Within r2SCAN, a (100)-oriented HfCoSi2 surface (Cmcm) (thickness t = 9.3 Å) is found to have a D(E) averaged from about 0.2 eV below to about 0.2 eV above EF of 0.494 states/eV per atom.
Within r2SCAN+SOC, a (001)-oriented Ra2AuO3 surface (Immm) (thickness t = 6.7 Å) is found to have a D(E) averaged from about 0.2 eV below to about 0.2 eV above EF of 0.069 states/eV per atom.
a (10-11)-oriented Y4Pd2Ag surface (R-3m) (thickness t = 12.6 Å) was studied in BEEF-vdW, where its D(E) averaged from about 0.2 eV below to about 0.2 eV above EF equals 0.873 states/eV per atom.
A (100) film of Pd2Au3In2 (ca. 9 Å thick, in the ordered crystal's own setting, outermost Pd sites occupied by Sn) was studied in PBEsol (remark: doubtful), where its D(E) averaged from about 0.2 eV below to about 0.2 eV above EF equals 0.406 states/eV per atom.
a (100)-oriented VRh2Pt surface (Ama2) (thickness t = 6.5 Å) was studied in MS1, where its D(E) averaged from about 0.2 eV below to about 0.2 eV above EF equals 1.174 states/eV per atom.
a (10-11)-oriented AlB2-type YB2 surface (thickness t = 15.9 Å) was studied in HSE12, where its D(E) averaged from about 0.2 eV below to about 0.2 eV above EF equals 0.197 states/eV per atom.
Au2In2SnBi (R3m) was studied in HSE06, where its D(E) averaged from about 0.2 eV below to about 0.2 eV above EF equals 0.283 states/eV per atom.
Within LDA, a (001)-oriented CuTeSe surface (P213) (thickness t = 9.4 Å) is found to have a D(E) averaged from about 0.2 eV below to about 0.2 eV above EF of 0.650 states/eV per atom.
Hf2ZrNbN4 (I-4m2) was studied in r2SCAN+SOC, where its D(E) averaged from about 0.2 eV below to about 0.2 eV above EF equals 0.370 states/eV per atom.
a (001)-oriented TiTaMo2 surface (Cmcm) (thickness t = 9.0 Å) was studied in r2SCAN+SOC, where its D(E) averaged from about 0.2 eV below to about 0.2 eV above EF equals 0.968 states/eV per atom.
The (100) surface of SrRhGe3 (I4mm) (8.8 Å film) was studied in MGGAC, where its D(E) averaged from about 0.2 eV below to about 0.2 eV above EF equals 0.520 states/eV per atom.
Within LDA, a sheet of MnSnSe4 (P2/m) (2 monolayers) is found to have a D(E) averaged from about 0.2 eV below to about 0.2 eV above EF of 0.364 states/eV per atom, a spin polarisation near the Fermi level of 0.14 % and a largest atomic spin magnetic moment of 2.883 μB.
Within MS-B86bl, the (11-20) surface of V3Mo2 (R-3m) (6.3 Å film) is found to have a D(E) averaged from about 0.2 eV below to about 0.2 eV above EF of 1.293 states/eV per atom.
a (11-20)-oriented Ni3C surface (P6322) (thickness t = 4.5 Å) was studied in r2SCAN+rVV10, where its D(E) averaged from about 0.2 eV below to about 0.2 eV above EF equals 0.766 states/eV per atom.
a (001)-oriented NbSn surface (Cmcm) (thickness t = 4.4 Å) was studied in r2SCAN, where its D(E) averaged from about 0.2 eV below to about 0.2 eV above EF equals 0.926 states/eV per atom.
Within LDA, Ga3Al2P2Sb3 (R3m) is found to have a D(E) averaged from about 0.2 eV below to about 0.2 eV above EF of 0.032 states/eV per atom.